monoclinic HfO₂, niobium-silicon pair (Nb_{Hf}–Si_{Hf}), C1 geometry, q = +1 by RPBE at r2SCAN's lattice → average distance between the defect Si atom and 3 neighboring O atoms 1.679 angstrom